Calculated properties

[DFT-r2SCAN] Te4 Zr5 [I4/m], substitutional Na impurity at the Zr site (Na_Zr) (12-fold site), substituted fraction x = 1/15: substitution energy = 1.56 eV